TaRhNi4 in F-43m, +2% biaxial strain in the (111) plane, other dimensions held by optB88-vdW -> average DOS within approximately ±0.2 eV of the Fermi level 1.165 states/eV per atom
Mn5Pd in Amm2 by r²SCAN+rVV10 -> average DOS within approximately ±0.2 eV of the Fermi level 1.224 states/eV per atom
tetragonal Ti2RuSi2 in P4/mbm, No. 127, -1.6% axial strain in the [100] direction by r²SCAN -> average DOS within approximately ±0.2 eV of the Fermi level 0.527 states/eV per atom, strain energy E_s 2.902 meV atom⁻¹, uniaxial tensile stress (negative in compression) -3.837 GPa
rhombohedral AuIn2Bi in R3m, No. 160 by r²SCAN -> average DOS within approximately ±0.2 eV of the Fermi level 0.378 states/eV per atom, ⟨v_F⟩ 9.135 10⁵ m/s
tetragonal CsRbCd2Bi2 in P4mm, No. 99 by mBEEF -> average DOS within approximately ±0.2 eV of the Fermi level 0.106 states/eV per atom
tetragonal MgCdHg2Se4 in P4mm, No. 99 by r²SCAN -> average DOS within approximately ±0.2 eV of the Fermi level 0.357 states/eV per atom
tetragonal La4SnSe3 in I4/mmm, No. 139, -1.5% axial strain in the [110] direction by AM05 -> average DOS within approximately ±0.2 eV of the Fermi level 0.449 states/eV per atom
orthorhombic V2CoGa in Immm, No. 71 by r²SCAN -> average DOS within approximately ±0.2 eV of the Fermi level 0.913 states/eV per atom, ⟨v_F⟩ 2.558 10⁵ m/s